Computed values

At the MS1 level, a platinum dopant on a gold site (5-fold site) in LaAu3In4 (space group P4/mmm) (1 in every 12 substituted) (remark: doubtful: it includes the strain energy of another functional's geometry) shows a substitutional energy of -0.3 eV.
At the r2SCAN+rVV10 level, a gallium dopant on a zinc site (site 4 of 5) in ordered Mg0.125Hg0.25Zn0.625S (space group P3m1) (1 in every 15 substituted) shows a substitutional energy of 1.4 eV.
At the HSE06 level, Ba substituting for Sr in SrMgH4 (space group Cmc21) (1 in 8) shows a substitutional energy of 0.0 eV.
According to PET-OMAD-S (machine-learned potential), a zinc dopant on a gallium site in GaSiTe4 (space group I-4) (1 in every 8 substituted) has a substitutional energy of 0.4 eV.
At the PBEsol level, a lanthanum dopant on a calcium site in CaIn2Ge2 (space group P-3m1) (1 in every 6 substituted) shows a substitutional energy of -0.5 eV.
At the PBEsol level, a magnesium dopant on a copper site in CaCu2O3 (space group Pmmn) (1 in every 16 substituted) shows a substitutional energy of -3.5 eV.
According to TM, a tungsten dopant on a niobium site in Nb2Pd (space group Fmmm) (1 in every 18 substituted) (remark: doubtful: it includes the strain energy of another functional's geometry) has a substitutional energy of 0.4 eV.
According to PET-OMat-S (machine-learned potential), V substituting for Ta (site 1 of 2) in HfTa3C4 (space group I4/mmm) (1 in 12) has a substitutional energy of 0.8 eV.
According to r2SCAN+SOC, a hafnium substitutional (site 1 of 2) in Ti (space group C2/m) (1 in every 36 substituted) (remark: doubtful: it includes the strain energy of another functional's geometry) has a substitutional energy of 0.1 eV.
According to MACE-MPA-0 (machine-learned potential), a manganese dopant on a tin site in rock-salt SnTe (space group Fm-3m) (1 in every 16 substituted) has a substitutional energy of 0.5 eV.
According to PBEsol, a phosphorus dopant on a sulfur site (site 4 of 4) in triclinic TlSbS2 (1 in every 16 substituted) has a substitutional energy of 1.7 eV.
According to optB88-vdW, Sc substituting for Zr (13-fold site) in Zr6CoIn2 (space group P-62m) (1 in 18) (remark: doubtful: it includes the strain energy of another functional's geometry) has a substitutional energy of -0.2 eV.
According to PBEsol, a vanadium dopant on a titanium site in Cs2TiP2 (space group Ibam) (1 in every 6 substituted) has a substitutional energy of 1.1 eV.
According to PBEsol, an aluminum dopant on a magnesium site in Ca2MgCu2 (space group P-3m1) (1 in every 6 substituted) has a substitutional energy of -0.7 eV.
According to r2SCAN, a silicon dopant on a gallium site in Ca5GaGe2 (space group I4/mcm) (1 in every 4 substituted) has a substitutional energy of -0.3 eV.
At the PBEsol level, Mo substituting for Nb in CaNb2Ru3 (space group P4/mmm) (1 in 8) shows a substitutional energy of 1.3 eV.
According to r2SCAN+SOC, a cadmium dopant on a zinc site in Y3Zn (space group P4/mmm) (1 in every 8 substituted) (remark: doubtful: it includes the strain energy of another functional's geometry) has a substitutional energy of 0.1 eV.
At the HSE06 level, a germanium dopant on a carbon site in monoclinic Ag2CO3 (1 in every 6 substituted) (remark: doubtful: it includes the strain energy of another functional's geometry) shows a substitutional energy of 0.2 eV.
According to PET-OMat-S (machine-learned potential), a germanium dopant on a phosphorus site (8-fold site) in Sr3Cd2P4 (space group C2/m) (1 in every 16 substituted) has a substitutional energy of 1.0 eV.
According to BEEF-vdW, Sn substituting for Si (6-fold site) in ZrNi6Si4 (space group P-6m2) (1 in 12) has a substitutional energy of 1.7 eV.
According to MS0, a gold dopant on a niobium site in D022 NbAl3 (1 in every 9 substituted) (remark: doubtful: it includes the strain energy of another functional's geometry) has a substitutional energy of 1.6 eV.
At the r2SCAN+SOC level, a sulfur dopant on a nitrogen site (site 4 of 8) in Y3Sc5N8 (space group Cm) (1 in every 16 substituted) (remark: doubtful: it includes the strain energy of another functional's geometry) shows a substitutional energy of 0.7 eV.
According to r2SCAN+D3(BJ)+SOC, a niobium dopant on a scandium site in Cu3Au-type ScIr3 (1 in every 8 substituted) (remark: doubtful: it includes the strain energy of another functional's geometry) has a substitutional energy of -0.2 eV.
According to LDA, a vanadium dopant on a tin site (next to 4 S and 2 Se) in Nb2Sn3S6Se4 (space group P1) (1 in every 6 substituted) (remark: doubtful: it includes the strain energy of another functional's geometry) has a substitutional energy of -0.8 eV.
At the HSE06 level, Zr substituting for Ti (next to 12 Mn and 4 Ti) in Ti3Mn8Ga (space group P3m1) (1 in 9) (remark: doubtful: the cells may differ in a second way, such as a distortion that only some of them made, so their differences needn't come from the stated change) shows a substitutional energy of 0.0 eV.
According to HSE06, Zn substituting for Hg (site 3 of 5) in CdHg5Te6 (space group P1) (1 in 10) (remark: doubtful: it includes the strain energy of another functional's geometry) has a substitutional energy of -0.6 eV.
At the PBEsol level, a palladium dopant on a copper site (site 1 of 3) in AgCu3Al6 (space group P3m1) (1 in every 12 substituted) (remark: doubtful) shows a substitutional energy of -1.8 eV.
According to MS0, Cd substituting for Ag in NaY2AgSe4 (space group P2/m) (1 in 4) (remark: doubtful: it includes the strain energy of another functional's geometry) has a substitutional energy of 0.4 eV.
According to BEEF-vdW, an antimony dopant on a bismuth site (9-fold site) in Ba7Bi3O2 (space group I4/mmm) (1 in every 6 substituted) (remark: doubtful: it includes the strain energy of another functional's geometry) has a substitutional energy of -0.3 eV.
At the r2SCAN level, a tin dopant on an indium site in Sr8MgIn2 (space group Immm) (1 in every 6 substituted) shows a substitutional energy of -0.6 eV.
According to PBEsol, Bi substituting for Al (next to 6 Al and 8 Ru) in Ru2Al3 (space group I4/mmm) (1 in 15) has a substitutional energy of 2.6 eV.
According to PET-OMat-S (machine-learned potential), a lanthanum dopant on an yttrium site in Y2MnIr4Si3 (space group P-4m2) (1 in every 8 substituted) (remark: not the ground state) has a substitutional energy of 0.3 eV.